Computed values

[HSE06 hybrid DFT] non-crystalline HfO2 layer over a non-crystalline In2O3 underlayer, added F atom (bonded to 3 In at 2.30 to 2.35 Å; 3.3 Å into the amorphous In2O3 from the interface) at an O vacancy with added 2 F (charge 0; 5.5 Å into the amorphous In2O3 from the interface) in a stack (remark: one small model of the interface; includes a wider rearrangement of the stack): IAO atomic charge of fluorine in the electronic ground state = -0.54 e
[HSE06 hybrid DFT] SiO2 on polar 4H-SiC surfaces, added F atom (bonded to 1 Si at 1.60 Å; 1.1 Å into the amorphous SiO2 from the interface at the Si face (0001) of 4H-SiC) at an O vacancy with added F (charge 0; spin moment 1 μB; 1.0 Å into the amorphous SiO2 from the interface at the Si face (0001) of 4H-SiC) in a stack (remark: one small model of the interface): IAO atomic charge of fluorine in the electronic ground state = -0.52 e